DFT results

Task: estimate the r2SCAN+rVV10 result for 3R-Lu2CCl2.
Answer: average volume per atom 20.0 Å^3/atom

Q: What does r2SCAN give for Fe2Al5 (C2/m)?
A: The average volume per atom is 14.3 Å^3/atom.

Task: estimate the PBEsol result for GdNiBi (F-43m).
Answer: modulus of rigidity 52 GPa and Young's modulus E 131 GPa

Q: What does r2SCANh give for ScBi6Y17O36 (No. 1)?
A: The average volume per atom is 15.3 Å^3/atom.

Q: What does r2SCAN give for the Ir2CoTe6 (001) surface (No. 12) (slab: large)?
A: The hydrogen adsorption energy calculated with the r²SCAN functional is 0.29 eV, the r²SCAN adsorption energy of CH3 is 0.78 eV and the r2SCAN adsorption energy of H relative to that of CH3 is -0.48 eV.

Q: What does r2SCAN give for Al3Ta5C (No. 193)?
A: The modulus of rigidity is 131 GPa and the Young's modulus E is 322 GPa.

Task: estimate the r2SCAN result for AlTa2C MAX phase (treated as non-magnetic).
Answer: formation energy -0.59 eV per atom

Task: estimate the r2SCAN result for Ga3IrCa (No. 221).
Answer: K0 103 GPa